DFT results

Crystal; Symmetry; Case; Theory; Result
KNbO3; P4mm; -1.5% uniaxial strain along [001]; PET-MAD-S 1.6 (machine-learned potential); lowest optical phonon frequency at Γ (imaginary shown as negative) -146.5 1/cm
Ti3Cu4; I4/mmm; -; r²SCAN; lowest optical phonon frequency at Γ (imaginary shown as negative) 116.7 1/cm
AlSnTe3; P-31m; -1% biaxial strain in the (0001) plane; rVV10; lowest optical phonon frequency at Γ (imaginary shown as negative) 19.89 1/cm
Ir2Mg3RhSi3; No. 189; -; GGA-PBEsol; "lowest optical phonon frequency at Γ (imaginary shown as negative) 100.3 1/cm; phonon-limited in-plane resistivity ρab at room temperature 28.97 μΩ-cm; phonon-limited resistivity along the c axis at room temperature 52.98 μΩ-cm; e-ph coupling constant 1.536; electron MFP at room temperature 6.501 nm"
C3Ir2NPt2Sr4; No. 69; -; GGA-PBEsol; lowest optical phonon frequency at Γ (imaginary shown as negative) 49.45 1/cm
scheelite scandium orthovanadate; -; (110) biaxial strain, ε∥ = +2%, ε⊥ = 0; GGA-PBEsol; "lowest optical phonon frequency at Γ (imaginary shown as negative) 156.7 1/cm; direction-averaged optical dielectric constant 6.055; isotropically averaged refractive index n(λ → ∞) 2.461"
Bi2OS2; No. 129; (110) plane strained biaxially by +3%; DFT-LDA; lowest optical phonon frequency at Γ (imaginary shown as negative) 22.08 1/cm
CSi3; No. 164; -; r²SCAN; lowest optical phonon frequency at Γ (imaginary shown as negative) 100.9 1/cm
In3AlSe6; R3; +0.75% biaxial strain in the (0001) plane; GGA-PBEsol; lowest optical phonon frequency at Γ (imaginary shown as negative) 51.21 1/cm
AgAl2NiTi2; No. 187; -; PET-OMat-S (machine-learned potential); lowest optical phonon frequency at Γ (imaginary shown as negative) 84.20 1/cm
Ag2AuPd5; No. 10; -; HISS; lowest optical phonon frequency at Γ (imaginary shown as negative) 55.67 1/cm
Cd5SSeTe3; No. 160; uniaxial strain ε = -1.6% along [0001]; GGA-PBEsol; lowest optical phonon frequency at Γ (imaginary shown as negative) 20.33 1/cm
EuPd2Pt2Ag; Imm2; -; r²SCAN; lowest optical phonon frequency at Γ (imaginary shown as negative) 60.89 1/cm
MnCoSi4; P4/mmm; -; GGA-PBEsol; lowest optical phonon frequency at Γ (imaginary shown as negative) 100.6 1/cm
AgBi3S6; No. 2; -; GGA-PBEsol; lowest optical phonon frequency at Γ (imaginary shown as negative) 29.46 1/cm
ordered In0.4Sc0.6N; No. 160; -; MACE-MPA-0 (machine-learned potential); lowest optical phonon frequency at Γ (imaginary shown as negative) 50.65 1/cm